HSE12s run on Mn5Si3-type Y5Si3 finished: density of states within about 0.4 eV of the Fermi level = 0.478 states/eV per atom
r2SCAN+rVV10 run on La2 Lu1 O6 Sc1 (space group P3m1, #156), (11-20) surface, 3.7 Å film finished: ionization potential = 4.06 eV